Computed values

crystal & symmetry & system & method & remark & result \\
\hline
ordered Cs0.5Rb0.5K2OCl & P4/m, No. 83 & - & r2SCAN & - & volume 29 Å³/atom \\
Ta2WSi2 & P4/mbm, No. 127 & - & PBEsol & - & density of states within about 0.2 eV of the Fermi energy 0.528 states/eV per atom; Hill-averaged shear modulus GH 131.8 GPa; aggregate Young's modulus Y (VRH) 333.9 GPa; c11 424.5 GPa; c12 156.4 GPa; c13 173.2 GPa \\
Al6P2As3Sb & Pm, No. 6 & Sb_P^0 (site 1 of 2), 72-atom supercell, referenced to the pure elements & r2SCAN & - & E_f 1.1 eV \\
ordered YSc0.5In0.5N2 & Pmm2, No. 25 & C_N (next to 3 In, 2 Sc and 1 Y), 1/16 substitution & HSE06 & - & calculated width of the largest electronic gap close to EF 0.991 eV; calculated energy gap between occupied and unoccupied states 0.000 eV \\
Ba4GaTaO8 & Cmmm & - & MACE-MPA-0 (machine-learned potential) & - & E_f -2.8 eV/atom \\
ordered MoSe0.5Te1.5 & P1, No. 1 & Cl_Se (site 1 of 2), 1/4 substitution & r²SCAN+rVV10 & - & a 3.494 Å; lattice parameter b 6.027 Å; c-axis length 14.41 Å; average distance from the dopant site to its 3 nearest neighbors 2.535 Å; per-atom volume change ΔV/V0 0.431 % \\
AgAl2Te4 & P-42m, No. 111 & Te_i^0, 28 atoms/cell & r²SCAN+SOC & - & density of states within about 0.4 eV of the Fermi energy 0.302 states/eV per atom \\
Nb8Mn & I4/mmm, No. 139 & (100)-oriented surface, 4.8 Å thick film & PBEsol & - & surface energy per unit area 2.6 J/m^2 \\
Sr3Ni3Ga4 & R3m, No. 160 & - & PET-OMat-S (machine-learned potential) & - & volume 22 Å³/atom \\
RbTlIn2I4 & P2/m, No. 10 & V_I^0 (next to 3 In, 1 Rb and 2 Tl), 32-atom supercell, referenced to the pure elements & PBEsol & - & E_f 2.8 eV \\
TiMn2Sb & Fm-3m, No. 225 & (110)-oriented surface, 8.5 Å thick film & r2SCAN & doubtful & density of states within about 0.2 eV of the Fermi energy 0.467 states/eV per atom; spin polarisation near the Fermi level -15.46 %; maximum spin magnetic moment on a single atom 3.880 Bohr magnetons \\
Sc2RhZn & Fm-3m, No. 225 & (110)-oriented surface, 4.6 Å thick film & WC & doubtful: it includes the strain energy of another functional's geometry & surface energy per unit area 1.4 J/m^2 \\